Simulation summary

HfZr3N4 in Pm-3m / r²SCAN, from the Fermi surface / mean free-carrier plasma frequency ωpl: 8.80 eV
VMo3 in Fm-3m / r²SCAN, from the Fermi surface / mean free-carrier plasma frequency ωpl: 7.31 eV
ScNb3C4 in Cmmm / r²SCAN, from the Fermi surface / mean free-carrier plasma frequency ωpl: 5.13 eV
K3Nb8O10F4 in P4mm / r²SCAN, from the Fermi surface / mean free-carrier plasma frequency ωpl: 2.07 eV